DFT results

formula, system, functional, remark, result
one B atom on free-standing monolayer h-BN with a four-atom hole (one B and its three neighbours), at the TS for diffusion through the layer, r2SCAN+rVV10, bonds of the sheet break open; changing places with one of the sheet's atoms may be far easier, "largest harmonic wavenumber from the guest-only partial Hessian (sheet frozen) 1137 cm^-1; 2nd highest harmonic vibrational frequency of the guest (sheet fixed) 585 cm^-1; 3rd-highest guest vibrational wavenumber in the frozen-sheet harmonic approximation, imaginary as negative -116 cm^-1"
one F atom on free-standing graphene with a divacancy whose 4 rim atoms are replaced by O, at the transition state for passing through, r2SCAN+rVV10, -, "largest harmonic wavenumber from the guest-only partial Hessian (sheet frozen) 406 cm^-1; 2nd highest harmonic vibrational frequency of the guest (sheet fixed) 365 cm^-1; 3rd-highest guest vibrational wavenumber in the frozen-sheet harmonic approximation, imaginary as negative -237 cm^-1"
one O2 molecule on suspended graphene containing a double vacancy whose 4 edge atoms are replaced by N, at the TS for diffusion through the layer, r2SCAN+rVV10, "the gas bonds to the opening on its way, and may stay there; the molecule splits and forms again on the way; the molecule can also react with the sheet; within the noise", 5th highest harmonic vibrational frequency of the guest with the sheet fixed 88 cm^-1
"one H atom on a free-standing h-BN sheet, one layer thick, with a Stone–Wales bond-rotation defect", "at the saddle point for crossing the sheet, with one of the relaxed defect's two inequivalent sides defined as upper", r2SCAN+rVV10, the atom heals the defect, "largest harmonic wavenumber from the guest-only partial Hessian (sheet frozen) 2851 cm^-1; 2nd highest harmonic vibrational frequency of the guest (sheet fixed) 1703 cm^-1; 3rd-highest guest vibrational wavenumber in the frozen-sheet harmonic approximation, imaginary as negative -853 cm^-1"
one S atom on free-standing pristine graphene, at the transition state for passing through, r2SCAN+rVV10, bonds of the sheet break open, largest harmonic wavenumber from the guest-only partial Hessian (sheet frozen) 676 cm^-1; 2nd highest harmonic vibrational frequency of the guest (sheet fixed) 516 cm^-1
one Si atom on free-standing monolayer h-BN with a four-atom hole (one N and its three neighbours) whose 6 rim atoms each carry one H, where it lands, r2SCAN+rVV10, -, largest harmonic wavenumber from the guest-only partial Hessian (sheet frozen) 224 cm^-1; 2nd highest harmonic vibrational frequency of the guest (sheet fixed) 117 cm^-1